## As dangling bond (backed by two Ga and one Al) with added SH near the interface of Al2O3 on As-terminated GaAs(001), 1.0 Å into the GaAs from interface 2, the lower As-terminated (001) face of GaAs against Al2O3
HSE06 results
remark: one site in one model; the site was built around H, so may be tight; a lower structure may be missing; the passivant also bonds to other atoms; not checked against measurements
passivation reaction energy (negative if exothermic) exchanging atoms with orthorhombic S8 and H2 molecules (Fermi level at mid-gap of GaAs): 0.22 eV
H2S-based passivation reaction energy with 1/2 H2 by-product (negative if exothermic), Fermi energy at mid-gap of GaAs: 0.65 eV